Simulation summary

## tetragonal LaCo₂GeSi [I4mm]
AM05 results
density of states within about 0.2 eV of the Fermi level: 0.829 states/eV per atom

## tetragonal TiMoRu₃Ir₃ [P4mm]
revTPSS results
density of states within about 0.2 eV of the Fermi level: 0.804 states/eV per atom